With DFT (LDA), we obtain for ordered VHfS<sub>3.5</sub>Se<sub>0.5</sub> (#156) a density of states within about 0.4 eV of the Fermi level of 0.463 states/eV per atom, a spin polarisation near the Fermi level of 44.57 % and a largest spin moment on one atom of 1.020 μB. Calculations on ordered Zn<sub>0.875</sub>Mg<sub>0.125</sub> (#187) with DFT-PBE yield a volume of 15.0 Å³/atom.